We ran PBE+D3(BJ) on GeSiP$_2$ (#8) and found that its hole effective mass (harmonic mean over directions) is 0.312 m0.

When the point defect Mg$_{\mathrm{Bi}}$ (site 1 of 2) in AlGaBi$_2$O$_6$ (#146) (substituted fraction x = 1/8) is calculated with optB88-vdW (remark: doubtful: it includes the strain energy of another functional's geometry), the substitutional energy is -1.7 eV.

We ran DFT (LDA) on a (11-20) film of KYF4 (about 8 Å thick (on the ordered crystal's own axes)) and found that its ionization energy is 8.0 eV.

We ran PET-OMat-S (machine-learned potential) on the point defect P$_{\mathrm{Si}}$ (next to 2 Ge and 2 Si) in SiGe (#119) (substituted fraction x = 1/15) and found that its substitutional energy is 0.1 eV.